The (11-20) surface of Na2MnN2 (P-3m1) (5.9 Å film) was studied in DFT-PBEsol (remark: doubtful), where its N(E) within ~0.2 eV of E$_F$ equals 0.364 states/eV per atom, its spin polarization near the Fermi level equals -43.07 % and its maximum local spin moment equals 1.834 μ_B.

The (11-20) surface of PbSiGe2 (R3m) (6.3 Å film) was studied in DFT-PBE, where its N(E) within ~0.2 eV of E$_F$ equals 0.281 states/eV per atom.